First-principles data

Q: What does MS1 give for tetragonal Br4Cl2Rb2Ti [#139]?
A: The formation energy referenced to the Fm-3m phases of Rb2TiBr6 and Rb2TiCl6 is 1.637 meV/atom.